Computed values

Within PBE, B2 PtAl(110) (Pm3̄m) (15.3-Å-thick slab) is found to have a surface energy of 0.97 J/m2.
Within optB88-vdW, B substituting for C in Zr2CN (R-3m) (25% B) is found to have a density of states within about 0.4 eV of the Fermi level of 0.256 states/eV per atom.
Al2 Si2 Sr1(112̄0) (P3̄m1) (12.5-Å-thick slab) was studied in PBEsol, where its ionization potential equals 3.54 eV.
A neutral Nb vacancy defect in trigonal lithium niobate (supercell of 40 atoms) was studied in BLYP, where its net spin moment of the cell equals 4.997 μB and its largest spin moment on one atom equals 0.819 μB.
In the lab, HfO2 (phase not stated) shows an electron affinity of 2.5 eV. Within PBE, anatase hafnia(001) (I4₁/amd) (7.9-Å-thick slab) is found to have an electron affinity of 2.24 eV.
HfB2 (P-3m1) was studied in LDA, where its density of states within about 0.4 eV of the Fermi level equals 0.084 states/eV per atom.
When CdS (P63mc) is measured, the electron affinity is 4.5 eV (n-type). The (110) surface of zinc-blende CdS (F-43m) (6.3 Å film) was studied in PBE0@PBE, where its electron affinity equals 3.60 eV.
The (10-10) surface of CoNi2Si6 (P-3m1) (13.1 Å film) was studied in MACE-MPA-0 (machine-learned potential), where its surface energy equals 1.43 J/m2.
Measurements on SiO2 (amorphous) find an ionisation energy of 9.4 eV. The (0001) surface of α-quartz SiO2 (P3121) (5.5 Å film) was studied in HSE03, where its ionization potential equals 9.37 eV.
Within PBE+D3(BJ), a sheet of W4S3O5 (Cm) (1 layer) is found to have a mean distance to the nearest neighbour of 2.126 Å, a height between the outermost atoms of 3.402 Å, a lattice constant a of 5.891 Å and a lattice constant b of 10.12 Å.
Nb1 S4 W1 (P6̄m2) was studied in r2SCAN+rVV10, where its density of states within about 0.4 eV of the Fermi level equals 0.349 states/eV per atom.
Within PBEsol, bismuth antimonide(112̄0) (R3m) (8.9-Å-thick slab) is found to have an electron affinity of 4.24 eV.
Within LDA, a neutral O vacancy defect in cadmium oxide (P4₂/mnm) (supercell size: 32 atoms, chemical potential limit: O-rich) (remark: doubtful: it includes the strain energy of another functional's geometry) is found to have a formation energy of 2.78 eV.
Al substituting for Si in Ge3Si (R-3m) (1 in 8) was studied in PW91, where its computed gap between filled and empty levels equals 0.000 eV.
Bi2 Sb2 Se1 Te5 (C2/m) was studied in r2SCAN+D3(BJ), where its mean spacing of the layers equals 10.35 Å.
The (110) surface of marcasite FeTe2 (Pnnm) (11.9 Å film) was studied in r2SCAN (remark: doubtful), where its work function equals 4.95 eV.